Computed values

HSE06 run on PbZnS2 (#166) finished: computed band-gap energy = 0.7 eV
PET-OMat-S (machine-learned potential) run on Rb2Ag2HfS4 (#21) (remark: without LO-TO splitting) finished: highest Γ-point phonon frequency = 360 cm⁻¹